Calculated properties

We ran r2SCAN + harmonic transition-state theory on an O vacancy near the interface of GeO2 on Ge(001) (1.9 Å into the amorphous GeO2 from interface 1, total charge 0, reaction: Ge-Ge + H2O → Ge-OH + H-Ge) (remark: one path at one site in one model; may include a change elsewhere in the stack; the products have a lower arrangement; only H's modes are counted, with one too many at the saddle; no tunnelling; not checked against measurements) and found that its k$_{H}$/k$_{D}$ for the reverse reaction at 125 °C is 0.7 and its k$_{H}$/k$_{D}$ for the reverse reaction at 400 °C is 0.9.
When C bound to the Si vacancy in Pd$_{2}$Si (palladium silicide) (space group P$\bar{6}$2m) (lowest in energy of the symmetry-distinct Si sites) is calculated with r2SCAN+rVV10 on rescaled r2SCAN geometries (remark: not checked against measurements), the log10 of the vacancy-to-host-atom ratio at which half of the carbon is trapped at 100 °C is -11.6, the log10 of the vacancy-to-host-atom ratio at which half of the carbon is trapped at 400 °C is -7.0 and the log10 of the vacancy-to-host-atom ratio at which half of the carbon is trapped at 800 °C is -5.0.
When CH3CHI adsorbed on Ru(0001) precovered with 0.6 cymene per nm² (1.59 nm² cell, cymene: p-cymene) is calculated with r2SCAN+rVV10//rev-vdW-DF2 (remark: the same calculation in rev-vdW-DF2 missed its lab check on clean surfaces; the clean surface's cell may differ in width), the shift in adsorption energy vs. the clean surface (positive if weaker) is 0.11 eV.
When As on Si's site next to interstitial Si in diamond cubic Si (space group Fd-3m) (net spin 0 μB at charge +1 and 1 μB at charge 0) is calculated with DD-r2SCAN + one-dimensional multiphonon theory with HSE06 coupling (remark: it has rearranged away from the named sites; one vibration describes it poorly; such values missed their lab check badly, and real capture can be far faster), the direct MPE hole capture cross section at room temperature (initial charge 0) is 3.3e-15 cm².
When the band of the bend of CH bonded to two C and Hf (the 6th highest in wavenumber of 6 such; 6 modes per cell) at the reacting site after the step O-H* + HfCp2Me2 → O-Hf(C5H5)2Me* + CH4 on SiO$_{2}$(101) (α-cristobalite, 4.9 single silanols/nm²) (lateral cell size 1.6 nm²) is calculated with PBEsol (remark: such values missed their lab check in r2SCAN+rVV10; the product may have lower forms), the harmonic band position averaged over modes with intensities as weights is 793 1/cm.
We ran r2SCAN on Zn at the Σ9 (114)[1-10] symmetric tilt grain boundary in fcc Cu (most stable site, one solute atom per 1.08 nm²) and found that its shortest Zn–Cu interatomic distance involving the solute is 2.55 Å, its Zn solute charge from Bader analysis is 0.28 e and its site volume of the Zn solute from Voronoi tessellation is 12.9 Å3.
When the reaction Me* → CH2* + H* (ligand's decomposition on a metal; following CH4 → Me* + H) on Rh(111) clean surface (0.99 nm² slab cell) is calculated with r2SCAN+rVV10 (remark: r2SCAN+rVV10's magnetism here may be an artefact), the zero-point correction to the activation barrier, from the start of the path is -0.11 eV.
When gaseous TiCl3(hfac)⁻ (doublet, anion of: trichloro(hexafluoroacetylacetonato)titanium) is calculated with ωB97X-D3(BJ), the shortest distance from the central titanium atom to a ligand chlorine atom is 2.293 Å, the maximum centre-to-ligand Ti–Cl distance is 2.314 Å, the shortest distance from the central titanium atom to a ligand oxygen atom is 2.037 Å, the maximum centre-to-ligand Ti–O distance is 2.213 Å, the minimum bond angle θ(Cl–Ti–Cl) is 98 deg and the widest Cl–Ti–Cl angle is 132 deg.